* Ag2Cu2In (10-11) surface (space group R-3m, No. 166), thickness t = 5.0 Å: DFT-PBEsol density of states within about 0.2 eV of the Fermi energy 0.327 states/eV per atom
* Ni2InSn (space group Pmm2, No. 25), Ag-on-Ni substitution (Ag_Ni) (site 1 of 4), 1/12 substitution: MGGAC (remark: doubtful: the average over energy may be far from the value at the Fermi level itself, and can even change the other way) density of states within about 0.4 eV of the Fermi energy 0.473 states/eV per atom
* Tl2CO3 (001) surface (space group C2/m, No. 12), thickness t = 12.8 Å: hybrid DFT (HSE06) E_vac − E_VBM 6.4 eV
* Ru4Pd2Ni2Si5Ge3 (space group Cm, No. 8): DFT (r2SCAN) density of states within about 0.4 eV of the Fermi energy 0.306 states/eV per atom, energy of mixing ΔE_mix (reference states: Ru2PdNiGe4 and Ru2PdNiSi4, both in space group Pm) 13.28 meV/atom
* Ta2O5 (space group Cmcm, No. 63), neutral Ta monovacancy (V_Ta), in the oxygen-rich limit, using a cell of 42 atoms: DFT-PBEsol (remark: doubtful: the cell isn't fully relaxed) defect formation energy 4.8 eV
* CoPt2Ni3 (10-10) surface (space group P-3m1, No. 164), thickness t = 6.8 Å: HSE12s (remark: doubtful: it includes the strain energy of another functional's geometry) specific surface energy 1.6 J m-2
* rock-salt TaC (space group Fm-3m), Pt substituting for Ta, 1 in 16: DFT-PBEsol density of states within about 0.4 eV of the Fermi energy 0.357 states/eV per atom
* YPtZnAl2 (space group I4mm): DFT-PBEsol elastic modulus C33 160.6 GPa, elastic modulus C44 43.87 GPa, Poisson's ratio (Voigt–Reuss–Hill average) 0.341, vL (polycrystal) 4.617 km s⁻¹, polycrystalline shear wave velocity 2.271 km s⁻¹, Debye temperature ΘD from the average sound velocity 288.8 K
* Hf2Au3 (space group I4/mmm, No. 139): DFT (r2SCAN) a-axis lattice constant 3.494 Å, c-axis lattice parameter 15.41 Å, mass density 16.73 g/cc, average nearest-neighbor distance 2.876 Å, min. internuclear distance 2.852 Å
* Sr2FeNbO6 (010) surface (space group P2_1/c, No. 14), thickness t = 5.6 Å: DFT-PBEsol (remark: not the ground state) CBM depth below vacuum 3.1 eV
* TiZr2TaSe8 (space group P2/m, No. 10): HSE06+D3(BJ) volume 22 Å³ per atom
* CaS2O6 (space group R3, No. 146): rVV10 volume 17 Å³ per atom